{"formula": "a bilayer of WSSe (Se-W-S from the bottom) on MoSe2 in AbA CbC stacking", "case": "sites lettered from the bottom, anions in capitals, strained to a common lattice", "xc": "optB86b-vdW", "remark": "not checked against measurements; sensitive to the choice of valence shells", "energy relative to AbA BaB stacking [meV per unit cell]": 26.10, "distance from the top atomic plane of the lower layer to the bottom atomic plane of the upper layer [Å]": 3.326}